With HSE06 hybrid DFT, we obtain for HfNb₂Mo [P4/mmm, #123] (+4.5% shear strain between [001] and [100]) a density of states within about 0.2 eV of the Fermi energy of 0.910 states/eV per atom, a mean Fermi velocity ⟨v_F⟩ of 4.873 10⁵ m/s, a strain energy of 2.803 meV atom⁻¹ and a shearing stress of 1.588 GPa. Calculations on Zr₂VIn [P4/mmm, #123] (on the lattice of Zr2TaIn) with r2SCAN meta-GGA yield a density of states within about 0.2 eV of the Fermi energy of 0.586 states/eV per atom, a mean Fermi velocity ⟨v_F⟩ of 3.136 10⁵ m/s, a spin polarization around the Fermi energy of -55.30 % and a largest single-site spin moment (m_max) of 2.167 μ_B. Calculations on InGa2PSb2 [P3m1] (at 4 GPa) with DFT-LDA yield a density of states within about 0.2 eV of the Fermi energy of 0.088 states/eV per atom. Calculations on YAu₄ [I4/mmm, #139] with optB86b-vdW yield a density of states within about 0.2 eV of the Fermi energy of 0.388 states/eV per atom. Calculations on NbRu3 [Pmm2] with OFR2 yield a density of states within about 0.2 eV of the Fermi energy of 1.047 states/eV per atom and a mean Fermi velocity ⟨v_F⟩ of 3.660 10⁵ m/s. Calculations on La₃In₂ [I4/mmm, #139] with DFT (PBEsol) yield a density of states within about 0.2 eV of the Fermi energy of 1.308 states/eV per atom, a Drude ħω_p (rms average over x, y and z) of 3.658 eV, an unscreened plasma energy in the basal plane of 4.074 eV, a free-carrier plasma energy in the c direction of 2.636 eV, a ρ_0λ averaged over transport directions of 13.71 10⁻¹⁶ Ω m² and a product of resistivity and electron mean free path in the ab plane of 11.06 10⁻¹⁶ Ω m². Calculations on TaNbWMo₃ [Pm, #6] with HSE12 yield a density of states within about 0.2 eV of the Fermi energy of 0.387 states/eV per atom. Calculations on D03 Mg₃Y with HSE06 hybrid DFT yield a density of states within about 0.2 eV of the Fermi energy of 0.413 states/eV per atom and a mean Fermi velocity ⟨v_F⟩ of 7.191 10⁵ m/s.